DFT results

According to DFT-PBEsol, TiV5C4N2 in #5 (remark: doubtful: it relaxed to a cell whose proportions differ from the given one's by over 8%) has an aggregate compressional wave velocity V_P of 10.02 km/s, a polycrystalline transverse sound velocity of 5.964 km/s and a Debye temperature from elastic constants of 951.9 K.
According to DFT-r2SCAN, half-Heusler ScPtSb has an aggregate compressional wave velocity V_P of 4.678 km/s, a polycrystalline transverse sound velocity of 2.540 km/s and a Debye temperature from elastic constants of 303.9 K.